| compound | space group | method | E$_{f}$ [eV/atom] |
|---|---|---|---|
| Ca$_{2}$HfO$_{6}$Ti | P4/mcc, tetragonal | HSE06 | -3.39 |